yttrium-doped TiO2 anatase (2 Y in place of titanium and 1 vacant oxygen site in 24 formula units), lowest-energy configuration found, zero stress, space group Pm, axes of the ideal anatase cell with a ≤ b by DFT-LDA (remark: the same calculation in r2SCAN+rVV10 missed its lab check) -> soft phonon frequency for polarization along a 247 cm-1, soft phonon frequency for polarization along b 32 cm-1, soft-mode frequency (E ∥ c) 300 cm-1, Δε_soft/ε_ion along a 0.35, fraction of the b-axis ionic permittivity due to the soft mode 0.72, c-axis soft-mode contribution normalized to the c-axis ionic dielectric constant 0.23
neodymium-doped TiO2 anatase (2 Nd in place of titanium and 1 vacant oxygen site in 16 formula units), lowest-energy configuration found, zero stress, space group P1, axes of the ideal anatase cell with a ≤ b by GGA-PBEsol (remark: the same calculation in r2SCAN+rVV10 missed its lab check; the anatase cell is partly reconstructed; functionals give different space groups; the cell is polar, so this may be a frozen ferroelectric's response) -> soft phonon frequency for polarization along a 231 cm-1, soft-mode frequency (E ∥ c) 293 cm-1, Δε_soft/ε_ion along a 0.13, c-axis soft-mode contribution normalized to the c-axis ionic dielectric constant 0.12
anatase TiO2 with 1 Lu for Ti and 1 F for O in 16 formula units, lowest arrangement found, stress-free, space group Pmm2, the ideal anatase cell's axes a ≤ b by DFT-LDA (remark: the same calculation in r2SCAN+rVV10 missed its lab check; functionals disagree on whether it's polar; the cell is polar, so this may be a frozen ferroelectric's response) -> soft phonon frequency for polarization along a 247 cm-1, soft phonon frequency for polarization along b 46 cm-1, soft-mode frequency (E ∥ c) 327 cm-1, Δε_soft/ε_ion along a 0.50, fraction of the b-axis ionic permittivity due to the soft mode 0.26, c-axis soft-mode contribution normalized to the c-axis ionic dielectric constant 0.34
perovskite (SrTiO3)_8 cell with 1 O missing and Na occupying 2 of the Sr positions, minimum-energy configuration among those sampled, fully optimized, P1 symmetry, a ≤ b ≤ c in pseudocubic notation by GGA-PBEsol (remark: the same calculation in r2SCAN+rVV10 missed its lab check; the cell is polar, so this may be a frozen ferroelectric's response; its symmetry isn't settled; omits the quantum motion that keeps real SrTiO3 non-polar) -> soft phonon frequency for polarization along a 21 cm-1, soft phonon frequency for polarization along b 92 cm-1, soft-mode frequency (E ∥ c) 105 cm-1, Δε_soft/ε_ion along a 0.22, fraction of the b-axis ionic permittivity due to the soft mode 0.17, c-axis soft-mode contribution normalized to the c-axis ionic dielectric constant 0.11
TiO2 in the rutile structure with 4 V in place of Ti and 1 vacant Ti site for every 16 formula units, lowest in energy of the arrangements tried, relaxed to σij = 0, C2 space group, indexed on the ideal rutile cell with a ≤ b by DFT-LDA (remark: the same calculation in r2SCAN+rVV10 missed its lab check; functionals disagree on how polar it is; the cell is polar, so this may be a frozen ferroelectric's response; undoped rutile TiO2 comes out much too soft) -> soft phonon frequency for polarization along a 38 cm-1, soft phonon frequency for polarization along b 38 cm-1, soft-mode frequency (E ∥ c) 63 cm-1, Δε_soft/ε_ion along a 0.53, fraction of the b-axis ionic permittivity due to the soft mode 0.53, c-axis soft-mode contribution normalized to the c-axis ionic dielectric constant 0.12
perovskite (BaTiO3)_8 cell with 1 O missing and Er occupying 2 of the Ti positions, minimum-energy configuration among those sampled, fully optimized, P1 symmetry, a ≤ b ≤ c in pseudocubic notation by GGA-PBEsol (remark: the same calculation in r2SCAN+rVV10 missed its lab check) -> soft phonon frequency for polarization along a 160 cm-1, soft phonon frequency for polarization along b 160 cm-1, soft-mode frequency (E ∥ c) 158 cm-1, Δε_soft/ε_ion along a 0.24, fraction of the b-axis ionic permittivity due to the soft mode 0.22, c-axis soft-mode contribution normalized to the c-axis ionic dielectric constant 0.11
(111)-stacked superlattice of perovskite-structured SrZrO3 and BaZrO3, (m, n) = (2, 2) cation planes, stress σ = 0, SG P-1, pc axes a ≤ b ≤ c by DFT-LDA (remark: the same calculation in r2SCAN+rVV10 missed its lab check) -> soft phonon frequency for polarization along a 122 cm-1, soft phonon frequency for polarization along b 117 cm-1, soft-mode frequency (E ∥ c) 117 cm-1, Δε_soft/ε_ion along a 0.13, fraction of the b-axis ionic permittivity due to the soft mode 0.21, c-axis soft-mode contribution normalized to the c-axis ionic dielectric constant 0.20
TiO2:La,Li (rutile, 2 La_Ti + 2 Li_i in 8 f.u.), lowest in energy of the arrangements tried, relaxed to σij = 0, P1 space group, indexed on the ideal rutile cell with a ≤ b by DFT-LDA (remark: the same calculation in r2SCAN+rVV10 missed its lab check; the rutile cell is partly reconstructed; another form of the cell is lower in this method; undoped rutile TiO2 comes out much too soft) -> soft phonon frequency for polarization along a 220 cm-1, soft phonon frequency for polarization along b 188 cm-1, soft-mode frequency (E ∥ c) 231 cm-1, Δε_soft/ε_ion along a 0.11, fraction of the b-axis ionic permittivity due to the soft mode 0.08, c-axis soft-mode contribution normalized to the c-axis ionic dielectric constant 0.08
Ruddlesden-Popper phase Ca4Hf3O10, (001) thin film, 0% in-plane biaxial strain, P21/c, ideal Ruddlesden-Popper setting with a ≤ b by r2SCAN+rVV10 (remark: this method missed its lab check; the Ruddlesden-Popper cell can't hold tilts that may lower it; r2SCAN+rVV10 missed a lab check of how strain shifts anatase's soft mode) -> soft phonon frequency for polarization along a 179 cm-1, soft phonon frequency for polarization along b 179 cm-1, soft-mode frequency (E ∥ c) 129 cm-1, Δε_soft/ε_ion along a 0.14, fraction of the b-axis ionic permittivity due to the soft mode 0.14, c-axis soft-mode contribution normalized to the c-axis ionic dielectric constant 0.12
TiO2:Bi,Ta (rutile, 1 Bi_Ti + 1 Ta_Ti in 16 f.u.), lowest in energy of the arrangements tried, relaxed to σij = 0, P1 space group, indexed on the ideal rutile cell with a ≤ b by r2SCAN+rVV10 (remark: this method missed its lab check; the rutile cell can't hold a distortion that may lower it; functionals disagree on how polar it is; the cell is polar, so this may be a frozen ferroelectric's response; undoped rutile TiO2 comes out much too soft) -> soft phonon frequency for polarization along a 29 cm-1, soft phonon frequency for polarization along b 29 cm-1, soft-mode frequency (E ∥ c) 43 cm-1, Δε_soft/ε_ion along a 0.19, fraction of the b-axis ionic permittivity due to the soft mode 0.20, c-axis soft-mode contribution normalized to the c-axis ionic dielectric constant 0.35
rutile TiO2 with 1 Sr for Ti and 1 O vacancy in 12 formula units, lowest arrangement found, stress-free, space group P1, the ideal rutile cell's axes a ≤ b by DFT-LDA (remark: the same calculation in r2SCAN+rVV10 missed its lab check; the rutile cell is probably only metastable; the rutile cell is partly reconstructed; the rutile cell can't hold a distortion that may lower it; the cell is polar, so this may be a frozen ferroelectric's response; undoped rutile TiO2 comes out much too soft) -> soft phonon frequency for polarization along a 82 cm-1, soft phonon frequency for polarization along b 82 cm-1, soft-mode frequency (E ∥ c) 82 cm-1, Δε_soft/ε_ion along a 0.14, fraction of the b-axis ionic permittivity due to the soft mode 0.16, c-axis soft-mode contribution normalized to the c-axis ionic dielectric constant 0.10
8-formula-unit BaTiO3 perovskite supercell with 4 Na substituted for Ba and 4 Ta for Ti, single SQS, fully relaxed, space group Cc, pseudocubic a ≤ b ≤ c by r2SCAN+rVV10 (remark: this method missed its lab check; the cell is polar, so this may be a frozen ferroelectric's response; its force constants are noisier than usual) -> soft phonon frequency for polarization along a 60 cm-1, soft phonon frequency for polarization along b 32 cm-1, soft-mode frequency (E ∥ c) 32 cm-1, Δε_soft/ε_ion along a 0.15, fraction of the b-axis ionic permittivity due to the soft mode 0.38, c-axis soft-mode contribution normalized to the c-axis ionic dielectric constant 0.38